{"formula": "Nb2Au3", "sg": "I4/mmm", "case": "(110) surface, 4.1 Å film", "xc": "DFT (PBEsol)", "WF [eV]": 4.55}
{"formula": "Ta2Nb5(10-11) surface", "sg": "R-3m", "case": "7.9 Å thick film", "xc": "r²SCAN+SOC", "WF [eV]": 3.79}
{"formula": "Ti6Ir5(010) surface", "sg": "Cmmm", "case": "19.0 Å thick film", "xc": "DFT (PBEsol)", "WF [eV]": 4.42}
{"formula": "YPdBC", "case": "slab model of the (100) surface, roughly 9 angstroms thick, using the ordered phase's crystallographic axes, outermost palladium atoms replaced by rhodium", "xc": "OFR2", "WF [eV]": 3.80}
{"formula": "La3Cu4P4O2(101) surface", "sg": "I4/mmm", "case": "3.9 Å thick film", "xc": "DFT (PBEsol)", "remark": "doubtful", "WF [eV]": 4.37}
{"formula": "Ti2Ni3Cu3(10-10) surface", "sg": "R32", "case": "9.8 Å thick film", "xc": "HISS", "WF [eV]": 4.15}
{"formula": "Hf4Ru5Sn(110) surface", "sg": "P4/mmm", "case": "9.1 Å thick film", "xc": "DFT (LDA)", "WF [eV]": 4.32}
{"formula": "CrIr2Rh", "sg": "I4/mmm", "case": "(100) surface, 3.8 Å film", "xc": "DFT (r2SCAN)", "remark": "doubtful: the result may owe much to the strain of another method's geometry", "WF [eV]": 4.98}
{"formula": "Ti5MoCu2(100) surface", "sg": "I4/mmm", "case": "4.4 Å thick film", "xc": "hybrid DFT (HSE06)", "WF [eV]": 4.01}
{"formula": "La3Y2", "case": "(10-11) film, about 9 Å thick ({733} on the underlying cubic axes), with Lu for the outermost Y", "xc": "DFT (r2SCAN)", "WF [eV]": 3.10}
{"formula": "Ni2HfGe2(100) surface", "sg": "P4/nmm", "case": "7.5 Å thick film", "xc": "WC", "WF [eV]": 4.17}
{"formula": "Nb5Mo4Fe(101) surface", "sg": "P4/mmm", "case": "9.3 Å thick film", "xc": "DFT (r2SCAN)", "remark": "doubtful", "WF [eV]": 3.48}
{"formula": "LaPtGeSi(010) surface", "sg": "P2_1/m", "case": "13.0 Å thick film", "xc": "DFT (r2SCAN)", "WF [eV]": 3.88}
{"formula": "Nb2WMo6(100) surface", "sg": "C2/m", "case": "18.2 Å thick film", "xc": "DFT (PBEsol)", "WF [eV]": 4.02}
{"formula": "Ni2AlP(010) surface", "sg": "P2_1/c", "case": "10.9 Å thick film", "xc": "DFT (PBEsol)", "WF [eV]": 4.76}
{"formula": "ZrCoSi(100) surface", "sg": "Pnma", "case": "12.8 Å thick film", "xc": "hybrid DFT (HSE06)", "WF [eV]": 4.78}
{"formula": "LiScPdSn(110) surface", "sg": "F-43m", "case": "6.8 Å thick film", "xc": "HISS+SOC", "remark": "doubtful", "WF [eV]": 2.84}
{"formula": "TaMoSi2C4(11-20) surface", "sg": "P3m1", "case": "4.7 Å thick film", "xc": "DFT (PBEsol)", "WF [eV]": 4.84}
{"formula": "MgAg3In3(0001) surface", "sg": "R-3", "case": "11.1 Å thick film", "xc": "r²SCAN+SOC", "WF [eV]": 4.23}
{"formula": "TiRu2Ni3Al4", "case": "slab model of the (110) surface, about 8 Å thick, with platinum in place of the outermost aluminum", "xc": "MS-PBEl", "WF [eV]": 4.97}
{"formula": "Ir3PtGa4(110) surface", "sg": "P4/mmm", "case": "4.1 Å thick film", "xc": "hybrid DFT (HSE06)", "WF [eV]": 4.95}
{"formula": "Ti5ZnSb2(101) surface", "sg": "I4/mcm", "case": "4.6 Å thick film", "xc": "DFT (PBEsol)", "WF [eV]": 3.91}
{"formula": "TiNi4(110) surface", "sg": "I4/m", "case": "11.9 Å thick film", "xc": "DFT (PBEsol)", "WF [eV]": 4.57}
{"formula": "NbPt3Al2", "sg": "P4/mmm", "case": "(101) surface, 10.9 Å film", "xc": "DFT (r2SCAN)", "WF [eV]": 4.49}